non-crystalline In-Ga oxide of metal composition In:Ga = 1:5, Ga atom (bonded to 4 O at 1.81 to 1.90 Å), undefected host, quenched structure no. 6; r²SCAN with semicore states (remark: such values missed their lab check; a learned potential made the glass); ⁷¹Ga quadrupole coupling constant (C_Q): -22.0 MHz
am-Ga2O3, Ga atom (bonded to 4 O at 1.82 to 1.85 Å), undefected host, quenched structure no. 8; r²SCAN with semicore states (remark: such values missed their lab check; a learned potential made the glass); ⁷¹Ga quadrupole coupling constant (C_Q): -13.6 MHz
In-Ga-Zn oxide (amorphous, 3:2:1 metal atomic ratio), Ga atom (bonded to 4 O; 3.91 Å from the defect) at an O vacancy holding one H (charge +1; as H on metal; the missing O was bonded to 1 In and 2 Ga; nearest metals Ga at 1.7 Å, Ga at 2.1 Å, In at 2.5 Å, Ga at 3.0 Å and Zn at 3.6 Å); r²SCAN (remark: such values missed their lab check; a learned potential made the glass; the sign means little, as η is near 1); ⁷¹Ga quadrupole coupling constant (C_Q): 20.8 MHz; electric-field-gradient (EFG) asymmetry η: 0.93
non-crystalline Ga-Zn oxide of metal composition Ga:Zn = 1:1, Ga atom (bonded to 4 O; 3.98 Å from the defect) at an O vacancy holding two H (charge +2; as one H on metal and a hydroxyl; the missing O was bonded to 1 Ga and 2 Zn; nearest metals Ga at 1.7 Å, Zn at 2.1 Å, Zn at 2.1 Å, Zn at 2.9 Å and Zn at 3.8 Å); HSE06 on r²SCAN geometries (remark: such values missed their lab check; a learned potential made the glass); ⁷¹Ga quadrupole coupling constant (C_Q): 14.5 MHz
In-Ga-Zn oxide (amorphous, 1:3:6 metal atomic ratio), Ga atom (bonded to 5 O; 3.45 Å from the defect) at interstitial H (charge +1; as a hydroxyl; nearest metals Zn at 2.5 Å, Ga at 2.7 Å, In at 2.8 Å, Zn at 3.0 Å and Zn at 3.1 Å); HSE06 on r²SCAN geometries (remark: such values missed their lab check; a learned potential made the glass); ⁷¹Ga quadrupole coupling constant (C_Q): -8.0 MHz
non-crystalline Ga-Zn oxide of metal composition Ga:Zn = 2:1, Ga atom (bonded to 5 O; to 4 O without the defect; 2.85 Å from the defect) at interstitial H (charge -1; as H on metal; nearest metals Zn at 1.7 Å, Ga at 1.7 Å, Ga at 2.8 Å, Ga at 3.0 Å and Ga at 3.4 Å); LAK on r²SCAN geometries (remark: such values missed their lab check; a learned potential made the glass; usually not the lowest form at this charge); ⁷¹Ga quadrupole coupling constant (C_Q): 24.7 MHz
non-crystalline In-Ga oxide of metal composition In:Ga = 1:1, Ga atom (bonded to 5 O at 1.85 to 2.28 Å), undefected host, quenched structure no. 6; LAK on r²SCAN geometries (remark: such values missed their lab check; a learned potential made the glass); ⁷¹Ga quadrupole coupling constant (C_Q): 12.4 MHz
non-crystalline Ga-Zn oxide of metal composition Ga:Zn = 5:1, Ga atom (bonded to 4 O; 2.58 Å from the defect) at an O vacancy holding one H (charge +1; as H on metal; the missing O was bonded to 3 Ga; nearest metals Ga at 1.7 Å, Ga at 1.8 Å, Ga at 2.6 Å, Ga at 3.3 Å and Ga at 3.4 Å); r²SCAN (remark: such values missed their lab check; a learned potential made the glass; includes a lasting rearrangement of the glass); ⁷¹Ga quadrupole coupling constant (C_Q): 19.3 MHz; electric-field-gradient (EFG) asymmetry η: 0.45
In-Ga-Zn oxide (amorphous, 1:4:1 metal atomic ratio), Ga atom (bonded to 4 O at 1.81 to 1.87 Å) (the highest in coupling of 3 such), undefected host, quenched structure no. 6; r²SCAN with semicore states (remark: such values missed their lab check; a learned potential made the glass); ⁷¹Ga quadrupole coupling constant (C_Q): -7.6 MHz
non-crystalline In-Ga oxide of metal composition In:Ga = 1:2, Ga atom (bonded to 5 O; 3.92 Å from the defect) at an O vacancy (charge +2; the missing O was bonded to 1 In and 2 Ga; nearest metals Ga at 2.0 Å, Ga at 2.3 Å, In at 2.5 Å, Ga at 2.9 Å and Ga at 3.1 Å); LAK on r²SCAN geometries (remark: such values missed their lab check; a learned potential made the glass); ⁷¹Ga quadrupole coupling constant (C_Q): 23.7 MHz
In-Ga-Zn oxide (amorphous, 2:3:1 metal atomic ratio), Ga atom (bonded to 5 O at 1.89 to 2.04 Å), undefected host, quenched structure no. 8; LAK on r²SCAN geometries (remark: such values missed their lab check; a learned potential made the glass; the sign means little, as η is near 1); ⁷¹Ga quadrupole coupling constant (C_Q): -16.6 MHz
amorphous In-Ga-Zn oxide (In:Ga:Zn = 1:2:1), Ga atom (bonded to 4 O; 3.91 Å from the defect) at an O vacancy (charge +2; the missing O was bonded to 1 In, 1 Ga and 1 Zn; nearest metals In at 2.1 Å, Zn at 2.3 Å, Ga at 2.6 Å, Ga at 3.7 Å and Ga at 3.9 Å); LAK on r²SCAN geometries (remark: such values missed their lab check; a learned potential made the glass); ⁷¹Ga quadrupole coupling constant (C_Q): -13.4 MHz